## SbScV, thin (001)-oriented layer, ~13 Å thick, indexed on the ordered crystal's axes, outermost Sc replaced by Zr
AM05 results
work function Φ: 3.64 eV

## C2GeNb4Sb (P-6m2, no. 187), (11-20) surface, film thickness 8.2 Å
BEEF-vdW results
work function Φ: 4.20 eV

## Ca9In4 (I4/m, no. 87), (101) surface, film thickness 14.7 Å
DFT-PBEsol results
work function Φ: 2.68 eV

## CoGa3La3Sn2 (P-62m, no. 189), (10-10) surface, film thickness 12.8 Å
GAM results
work function Φ: 2.92 eV

## Ta3Au (P4/mmm), (110) surface, 9.5 Å film
DFT-PBEsol results
work function Φ: 4.72 eV

## TiIrGe (Pnma), (010) surface, 7.9 Å film
DFT-PBEsol results
work function Φ: 4.51 eV

## CoNi2Pt (I4/mmm, no. 139), (100) surface, film thickness 3.6 Å
DFT-r2SCAN results
work function Φ: 5.03 eV

## HfS2Se2Ta (Cm, no. 8), nanosheet, 2-layer
rev-vdW-DF2 results
remark: doubtful
work function Φ: 5.48 eV